YbPtSi [Pnma] by r2SCAN -> ρλ product along the least favorable axis 30.0 ×10⁻¹⁶ Ω m²